Task: estimate the PBEsol result for BaRuSb in P4/nmm, tetragonal.
Answer: density of states within about 0.2 eV of the Fermi energy 0.787 states/eV per atom, Voigt–Reuss–Hill shear modulus 24.97 GPa, Young's modulus (Voigt–Reuss–Hill average) 61.63 GPa, elastic stiffness c11 118.3 GPa, elastic stiffness c12 43.20 GPa and elastic stiffness c13 19.41 GPa

Task: estimate the r2SCAN+rVV10+SOC result for TaNb<sub>3</sub>V<sub>2</sub>C<sub>3</sub> in P3m1, trigonal.
Answer: density of states within about 0.2 eV of the Fermi energy 0.374 states/eV per atom

Task: estimate the SOGGA result for VWCr<sub>2</sub> in Fm-3m, cubic.
Answer: density of states within about 0.2 eV of the Fermi energy 0.542 states/eV per atom and average v<sub>F</sub> 5.214 10⁵ m/s

Task: estimate the r2SCAN result for Ta2W2CN3 in Pmm2.
Answer: density of states within about 0.2 eV of the Fermi energy 0.312 states/eV per atom

Q: What does PBEsol give for Ga3AlBi3N in Pmm2?
A: The density of states within about 0.2 eV of the Fermi energy is 0.324 states/eV per atom.

Task: estimate the HSE06 result for Zn<sub>4</sub>Cu in I4/mmm, tetragonal.
Answer: density of states within about 0.2 eV of the Fermi energy 0.250 states/eV per atom

Q: What does HSE12s give for Hf<sub>2</sub>CrAuC in P4/mmm, tetragonal (P = 4 GPa)?
A: The density of states within about 0.2 eV of the Fermi energy is 0.400 states/eV per atom.

Task: estimate the WC result for ZrRuPtZn in Pmmm, orthorhombic.
Answer: density of states within about 0.2 eV of the Fermi energy 0.176 states/eV per atom and average v<sub>F</sub> 5.512 10⁵ m/s

Q: What does r2SCAN give for InAlPSb in R3m?
A: The density of states within about 0.2 eV of the Fermi energy is 0.023 states/eV per atom.

Task: estimate the r2SCAN result for Al<sub>4</sub>Sb<sub>3</sub>Se in Pmm2, orthorhombic (in the Sc<sub>4</sub>Sb<sub>3</sub>Se lattice).
Answer: density of states within about 0.2 eV of the Fermi energy 0.359 states/eV per atom

Q: What does r2SCAN give for PtCd<sub>5</sub> in Cmmm, orthorhombic?
A: The density of states within about 0.2 eV of the Fermi energy is 0.279 states/eV per atom, the Voigt–Reuss–Hill shear modulus is 21.41 GPa, the Young's modulus (Voigt–Reuss–Hill average) is 59.26 GPa, the polycrystalline Poisson's ratio ν (Hill average) is 0.384, the longitudinal sound speed in the polycrystalline material is 3.235 km/s and the transverse acoustic velocity v<sub>T</sub> in polycrystalline form is 1.405 km/s.

Q: What does rMS-RPBEl give for GeSi3C6 in Cm?
A: The density of states within about 0.2 eV of the Fermi energy is 0.152 states/eV per atom.